Simulation summary

| Compound | Symmetry | System | measured | Method | Remark | Electron affinity χ [eV] |
|---|---|---|---|---|---|---|
| ordered W0.5Mo0.5O3 | Pmc21, no. 26 | sheet, 2 layers | - | HSE06@PBE | doubtful | 7.73 |
| zinc-blende GaSb | - | (110)-oriented surface, 10.7 Å film | electron affinity 4.06 eV (single crystal, (110) face, photoelectric threshold minus gap) | PBE+D3(BJ) | - | 3.98 |